Simulation summary

At the transition-state theory on HSE06-D3(BJ)//r²SCAN+rVV10 level, bis(acetylacetonato)dicarbonylruthenium adsorbed on OH/NH-covered β-Si3N4(0001), with 6.0 OH nm⁻² and 6.0 NH nm⁻² (1.50 nm² cell, gas at 10 Pa) (remark: not checked against measurements; the slab has a lower form) shows a lg θ_eq for molecular adsorption at 250 °C, with no reactions considered of -7.4.
According to transition-state theory on optB88-vdW//r²SCAN+rVV10, HfCl4 adsorbed on a full inhibitor layer of HCOOH (bound by HCOOH + OH* → CHO2* + H2O; 4.1 per nm²) on amorphous SiO2 film surface with an areal OH density of 4.1/nm² (1.45 nm² cell, gas at 10 Pa) (remark: not checked against measurements; one patch of a glass that a learned potential made; the slab has a lower form; with estimated vibrations) has a lg θ_eq for molecular adsorption at 250 °C, with no reactions considered of -1.6.
According to transition-state theory on optB88-vdW//r²SCAN+rVV10, (tert-butylimido)tris(dimethylamido)tantalum adsorbed on a full inhibitor layer of (dimethylamino)trimethylsilane (bound by SiMe3(NMe2) → SiC5H14N* + ½ H2; 1.9 per nm²), less one molecule per cell, on clean (0001) surface of ruthenium (1.57 nm² cell, gas at 10 Pa) (remark: not checked against measurements; with estimated vibrations) has a lg θ_eq for molecular adsorption at 250 °C, with no reactions considered of -0.3.
At the transition-state theory on rev-vdW-DF2//r²SCAN+rVV10 level, pentakis(dimethylamido)tantalum adsorbed on a full inhibitor layer of bis(dimethylamino)dimethylsilane (bound by SiMe2(NMe2)2 → SiC4H12N* + C2H6N*; 1.3 per nm²) on clean (110) surface of tungsten (1.48 nm² cell, gas at 10 Pa) (remark: not checked against measurements; with estimated vibrations) shows a lg θ_eq for molecular adsorption at 250 °C, with no reactions considered of -10.7.
According to transition-state theory on rev-vdW-DF2//r²SCAN+rVV10, MoCl5 adsorbed on a full inhibitor layer of pyridine (bound by pyridine → C5H4N* + ½ H2; 4.7 per nm²) on clean (111) surface of copper (1.48 nm² cell, gas at 10 Pa) (remark: not checked against measurements; each molecule is taken to wait as the bound ion; the adsorbed precursor is ionized, so this holds only at about one per cell; with estimated vibrations) has a lg θ_eq for molecular adsorption at 400 °C, with no reactions considered of 0.0.
At the transition-state theory on optB88-vdW//r²SCAN+rVV10 level, (1-ethyl-1,4-cyclohexadiene)(ethylbenzene)ruthenium adsorbed on a full inhibitor layer of acetylacetone (enol) (bound by Hacac → C5H7O2* + ½ H2; 3.4 per nm²), less one molecule per cell, on bare TiN(100) (1.78 nm² cell, gas at 10 Pa) (remark: not checked against measurements; its electronic state is in doubt; with estimated vibrations) shows a lg θ_eq for molecular adsorption at 250 °C, with no reactions considered of -7.3.
At the transition-state theory on rev-vdW-DF2//r²SCAN+rVV10 level, WCl5 adsorbed on amorphous Al2O3 film surface with an areal OH density of 7.2/nm² (1.11 nm² cell, gas at 10 Pa) (remark: not checked against measurements; includes a surface proton's move; one patch of a glass that a learned potential made; the adsorbed molecule has a nearly broken bond; the slab has a lower form) shows a lg θ_eq for molecular adsorption at 250 °C, with no reactions considered of 0.0.
According to transition-state theory on rev-vdW-DF2//r²SCAN+rVV10, bis(ethylbenzene)molybdenum adsorbed on a full inhibitor layer of butanethiol (bound by BuSH → C4H9S* + ½ H2; 5.9 per nm²) on clean (110) surface of molybdenum (1.54 nm² cell, gas at 10 Pa) (remark: not checked against measurements; a structure isn't fully relaxed; with estimated vibrations) has a lg θ_eq for molecular adsorption at 250 °C, with no reactions considered of -11.6.